Computed values

[r²SCAN-D4//ωB97X-D3(BJ)] gaseous WO(NMe2), name: (dimethylamido)oxotungsten (remark: not checked against measurements; a ground state's spin is unsure): adiabatic ionization energy = 7.11 eV, adiabatic electron affinity = 0.86 eV, anion vertical detachment energy = 0.94 eV
[optB88-vdW//rev-vdW-DF2] reaction Al(CH3CH(CH2)CH3)(EtCp)* → Al(EtCp)* + CH3CH(CH2)CH3* on Al/Co-terminated CoAl(110) (remark: the same calculation in rev-vdW-DF2 missed its lab check; the program warned about an electronic state): activation barrier from the adsorbed reactant = 1.00 eV
[r²SCAN+rVV10] column-ordered Sc-substituted GaN (50% of cations, whole columns along c) in the layered hexagonal structure with the buckling fixed at zero, fully relaxed Ga24Sc24N48 supercell: lattice constant a = 3.519 Å, lattice constant c = 4.508 Å
[ωB97M-V//PBE0-D3(BJ)] gas-phase reaction CoCl2(tmeda) + HF → CoFCl(tmeda) + HCl, tmeda: tetramethylethylenediamine (remark: not checked against measurements): reaction enthalpy at 298 K = 49.2 kJ/mol, Gibbs energy of reaction at 298 K and 1 bar = 45 kJ/mol, Gibbs energy of reaction at 500 K and 1 bar = 42 kJ/mol, Gibbs energy of reaction at 700 K and 1 bar = 39 kJ/mol